First-principles data

1. Mn3 Ta1 V2(110) surface [#123], 8.2 Å film: r2SCAN+rVV10 (remark: doubtful) magnetic moment 0.40 μB/atom
2. Ba1 Fe1 Nb1 O6 Pb1 [#216]: SCAN magnetic moment 0.50 μB/atom
3. F6 K1 Li1 Rh1(11-20) surface [#149], 7.8 Å film: r2SCAN+D3(BJ) magnetic moment 0.11 μB/atom
4. As2 Cr3 Fe3 Ge1(10-10) surface [#189], 5.1 Å film: DFT-r2SCAN magnetic moment 2.10 μB/atom
5. TaFe2Pt [I-4m2]: HSEsol magnetic moment 1.13 μB/atom
6. Cu3 Ni1 Pt2, (001)-oriented film, about 11 Å thick (on the ordered crystal's own axes), with Co for the outermost Cu: DFT-HSE06 magnetic moment 0.63 μB/atom
7. Al3 Fe2 Mn1(101) surface [#123], 5.4 Å film: N12 magnetic moment 0.70 μB/atom
8. RePt3Fe4 [Fmm2]: DFT-PBEsol (remark: not the ground state; doubtful) magnetic moment 1.00 μB/atom
9. Fe2 Pt3 Rh4 [#12]: DFT-HSE06 (remark: not the ground state) magnetic moment 1.36 μB/atom
10. NdRhSi3 [I4mm]: mBEEF magnetic moment 0.65 μB/atom
11. Fe4 Ge3 Mn1 [#229]: DFT-HSE06 magnetic moment 1.54 μB/atom
12. cubic V4GaSe8(001) surface, 10.0 Å film: DFT-r2SCAN magnetic moment 0.54 μB/atom
13. Zr3Co2Au [P4/mmm]: DFT-r2SCAN magnetic moment 0.41 μB/atom
14. Pd2Ni [Immm], (110) surface, 10.8 Å film: DFT-PBEsol magnetic moment 0.52 μB/atom
15. Cr4InAlC2 [P-6m2], (11-20) surface, 7.2 Å film: BEEF-vdW (remark: doubtful) magnetic moment 0.47 μB/atom
16. Cr1 O4 W1 [#65]: DFT-HSE06 (remark: not the ground state) magnetic moment 0.52 μB/atom
17. Co6 Fe1 Ni2, (001)-oriented film, about 10 Å thick (on the ordered crystal's own axes): MS-PBEl magnetic moment 1.66 μB/atom
18. Hf2 S6 V1 [#162]: DFT-r2SCAN magnetic moment 0.11 μB/atom
19. B19 TiAu: DFT-r2SCAN magnetic moment 0.57 μB/atom
20. Cr1 N4 Ti4 [#87]: DFT-PBEsol magnetic moment 0.03 μB/atom
21. C1 O1 Ti2, (110)-oriented film, about 8 Å thick, with Mn for the outermost Ti: DFT-PBEsol magnetic moment 0.29 μB/atom
22. Ge2 Ir1 Mo2 Ni1(001) surface [#115], 6.3 Å film: r2SCAN+rVV10 magnetic moment 0.40 μB/atom
23. BaCuCoF6 [C2], (100) surface, 11.2 Å film: DFT-r2SCAN magnetic moment 0.44 μB/atom
24. L12 TmIn3: DFT-r2SCAN magnetic moment 0.36 μB/atom